First-principles data

We ran PBE on Li2RhPtGa4 [R-3m] and found that its mean atomic volume is 15 Å3/atom.

We ran rigid-ion Morse (force field) on Sr3ZrTi2O9 [P-3m1, #164] and found that its mean atomic volume is 13 Å3/atom.

When GeSi3O8 [C2, #5] (-2.4% biaxial strain in the (001) plane) is calculated with rigid-ion Morse (force field), the mean atomic volume is 14 Å3/atom.

When Ga2AlP3 [I-4m2, #119] (-1% biaxial strain in the (110) plane) is calculated with PET-MAD-S 1.6 (machine-learned potential), the mean atomic volume is 20 Å3/atom.

When MgSnO2 [Pm, #6] is calculated with PBE, the mean atomic volume is 16 Å3/atom.

We ran PBEsol on Ge11Si [P3m1, #156] and found that its mean atomic volume is 23 Å3/atom.

We ran PET-OMAD-S (machine-learned potential) on Ti2CN [P-6m2, #187] and found that its mean atomic volume is 11 Å3/atom.

When Ca2TiSnO6 [P4/mmm, #123] is calculated with PBEsol, the mean atomic volume is 12 Å3/atom.